{"formula": "monoclinic TiTaO4(001) slab", "sg": "P2/c", "case": "5.0 Å thin film", "xc": "HSE06", "magnetic moment [μB/atom]": 0.2}
{"formula": "trigonal Hf3STe5", "sg": "P3m1", "xc": "r2SCAN+D3(BJ)", "lattice constant a [Å]": 3.908, "lattice constant c [Å]": 19.94}
{"formula": "monoclinic LaNi2GeN", "sg": "C2/c", "case": "neutral vacant Ge site, 30-site supercell", "xc": "GAM", "density of states within about 0.4 eV of the Fermi level [states/eV per atom]": 0.730}
{"formula": "Sb3AsS6", "case": "two-dimensional crystal", "xc": "HSE06", "remark": "doubtful", "electron affinity [eV]": 4.3}
{"formula": "Pd3Au3Ag", "sg": "P63/m", "xc": "r²SCAN", "calculated band gap [eV]": 0.0}
{"formula": "tetragonal TaPd", "sg": "P4/mmm", "xc": "HSE06", "remark": "doubtful: it includes the strain energy of another functional's geometry", "formation energy [eV/atom]": -0.3}
{"formula": "TaNi6Zn", "sg": "P-6m2", "case": "neutral Zn-on-Ni antisite (site 1 of 2), 24-atom cell, from the pure elements", "xc": "vdW-DF-cx", "remark": "doubtful: it includes the strain energy of another functional's geometry", "formation energy [eV]": 0.3}
{"formula": "Ag4Cu", "sg": "I4/m", "case": "(100) surface, 9.5 Å film", "xc": "r2SCAN+SOC", "remark": "doubtful: it includes the strain energy of another functional's geometry", "surface energy [J/m2]": 1.2}
{"formula": "MgMnAu2", "sg": "P4/mmm", "case": "(110) surface, 6.8 Å film", "xc": "PBEsol", "calculated band gap [eV]": 0.0}
{"formula": "MoRh4Pt4", "sg": "I4/mmm", "xc": "PBEsol", "volume [Å³/atom]": 14}
{"formula": "monoclinic calcium orthovanadate", "sg": "C2/m", "case": "Sn at the vanadium position, 1/8 substitution", "xc": "mTASK", "net spin moment of the cell [μB]": 1, "largest spin moment on one atom [μB]": 0.775}
{"formula": "La5PSe4", "sg": "I4/mmm", "case": "neutral La vacancy (next to 1 P and 5 Se), 30-atom cell", "xc": "r²SCAN", "density of states within about 0.4 eV of the Fermi level [states/eV per atom]": 0.455}
{"formula": "tetragonal V7Pt", "sg": "I4/mmm", "case": "W at the vanadium position (next to 4 Pt and 10 V), 1/28 substitution", "xc": "BEEF-vdW", "remark": "doubtful: it includes the strain energy of another functional's geometry", "substitution energy [eV]": 0.2}
{"formula": "monoclinic barium acetylide", "sg": "C2/c", "case": "Cs at the Ba position, 12.5% Cs substitution", "xc": "PBEsol", "remark": "doubtful: the cell isn't fully relaxed", "calculated widest gap near the Fermi level [eV]": 2.022, "calculated gap between filled and empty levels [eV]": 0.000}
{"formula": "monoclinic Sn2SSe3", "sg": "Cm", "case": "two-dimensional crystal, 1L", "xc": "HISS", "calculated band gap [eV]": 1.8}
{"formula": "orthorhombic ZrIrP(100) slab", "sg": "Pnma", "case": "16.2 Å thin film", "xc": "HSE06", "remark": "doubtful: it includes the strain energy of another functional's geometry", "surface energy [J/m2]": 2.6}
{"formula": "tetragonal TaPt4(100) slab", "sg": "I4/m", "case": "12.5 Å thin film", "xc": "r2SCAN+SOC", "work function [eV]": 5.1}
{"formula": "tetragonal MgRh2Zn2(100) slab", "sg": "P4/mbm", "case": "13.8 Å thin film", "xc": "r²SCAN", "mean distance to the nearest neighbour [Å]": 2.556, "distance between the film's outermost nuclei [Å]": 12.90, "shortest distance between two atoms [Å]": 2.488}
{"formula": "CsCeS2", "sg": "R-3m", "case": "Se substituting for S, 1 in 14", "xc": "HSE06", "remark": "doubtful", "calculated widest gap near the Fermi level [eV]": 2.406}
{"formula": "monoclinic Lu4Te3S3O", "sg": "C2", "xc": "PBEsol", "onset of strong absorption (10 per μm) [eV]": 1.385, "refractive index at 589 nm": 3.251, "extinction coefficient at 589 nm": 0.849, "refractive index at 193 nm": 1.914, "extinction coefficient at 193 nm": 2.136}
{"formula": "rhombohedral Ni6ZnCdO14", "sg": "R3", "xc": "r²SCAN", "volume [Å³/atom]": 11}
{"formula": "L12 MnNi3", "sg": "Pm-3m", "case": "Y substituting for Mn, 1 in 8", "xc": "r²SCAN", "density of states within about 0.4 eV of the Fermi level [states/eV per atom]": 0.626, "spin polarisation near the Fermi level [%]": -32.01, "net spin moment of the cell [μB]": 39.01, "largest spin moment on one atom [μB]": 3.634}
{"formula": "orthorhombic InBiO4(010) slab", "sg": "Cmmm", "case": "10.6 Å thin film", "xc": "HISS", "ionization potential [eV]": 9.1}
{"formula": "orthorhombic Lu6PS4", "sg": "Cmcm", "xc": "r²SCAN", "density [g/cm³]": 9.038, "mean distance to the nearest neighbour [Å]": 2.650, "lattice constant a [Å]": 3.739, "lattice constant b [Å]": 12.35, "lattice constant c [Å]": 19.24, "mean distance from P to its 8 nearest neighbours [Å]": 2.901}